{"compound": "lone Co adatom on stepped Cu(111) at the B step (triangular microfacet)", "method": "DFT-PBEsol", "energy at the step's foot relative to the terrace [eV]": -0.846}
{"compound": "one adsorbed Ir atom at a B-type step (triangular microfacet) of Ir(111) with an alternating Ir–Ge step edge", "method": "DFT-PBEsol", "remark": "the adatom is metastable, as it's lower once it enters or rearranges the surface; the added element's arrangement is assumed", "energy at the step's foot relative to the terrace [eV]": -1.167}
{"compound": "single Rh adatom at an Sn-substituted A-type step of Rh(111), with every second edge atom replaced by Sn", "method": "RPBE", "remark": "the added element's arrangement is assumed", "energy at the step's foot relative to the terrace [eV]": -1.026}
{"compound": "single Mo adatom at a close-packed step on Mo(110) with Ta in every other edge site", "method": "DFT-PBEsol", "remark": "the added element's arrangement is assumed", "energy at the step's foot relative to the terrace [eV]": -0.772}